| crystal | case | method | remark | result |
|---|---|---|---|---|
| unsupported 8-cation-layer slab model of the (110) surface of cubic fluorite CeO2 (Fm-3m) | after adsorption of 2 HCl per 42 Å² on each of the two surfaces | r²SCAN+rVV10 | not checked against measurements; sensitive to the arrangement of H | change from the bulk in the spacing between cation layers 7 and 8 (counted from the face with the higher vacuum level) -3.4 % |
| freestanding (011)-oriented antipolar Pbca Hf0.5Zr0.5O2 thin film with a thickness of 12 cation layers | indexing cell: 10.0 × 5.2 × 5.1 Å, cation order: alternating Hf/Zr planes, adsorbates: none | r²SCAN+rVV10 | this method missed its lab check | change from the bulk in the spacing between cation layers 7 and 8 (counted from the face with the higher vacuum level) -0.3 %; change from the bulk in the spacing between cation layers 8 and 9 (counted from the face with the higher vacuum level) 0.2 %; change from the bulk in the spacing between cation layers 9 and 10 (counted from the face with the higher vacuum level) -0.1 %; change from the bulk in the spacing between cation layers 10 and 11 (counted from the face with the higher vacuum level) 3.3 %; change from the bulk in the spacing between cation layers 11 and 12 (counted from the face with the higher vacuum level) -10.3 % |
| slab model of the orthorhombic Pca21 HfO2 (011) surface (free-standing, 8 cation layers) | polar axis: c, adsorbed HCl: 3 per face, cell area: 37 Å² | r²SCAN+rVV10 | not checked against measurements; it may have no barrier to the lower form; only metastable | change from the bulk in the spacing between cation layers 7 and 8 (counted from the polarization's positive face) 0.6 % |